ωB97X-D3(BJ) run on the transition state of the gas-phase ligand exchange SiH(N(CH3)2)3 + SiH2Cl2 → SiHCl(N(CH3)2)2 + SiH2ClN(CH3)2, singlet path finished: breaking Si–N bond length = 2.14 Å, Mayer bond index of the breaking Si···N bond = 0.51, breaking Si–Cl bond length = 2.68 Å, Mayer bond index of the breaking Si···Cl bond = 0.27, Si···Cl separation in the nascent bond = 2.25 Å, Mayer bond order (MBO) of the Si–Cl bond being formed = 0.78